Calculated properties

Crystal & Symmetry & System & Functional & Remark & Result \\
\hline
Cd1 Ni6 O8 Sr1 & Pm$\bar{3}$ & - & r2SCAN & - & density of states within about 0.4 eV of the Fermi energy 0.336 states/eV per atom; ΔE$_{mix}$ vs. Pm$\bar{3}$n CdNi$_3$O$_4$ and Pm$\bar{3}$n SrNi$_3$O$_4$ -7.247 meV/atom \\
WMo2Cr & F-43m & (110) surface, 4.3 Å film & r2SCAN & doubtful & largest on-site spin moment 2.323 μB \\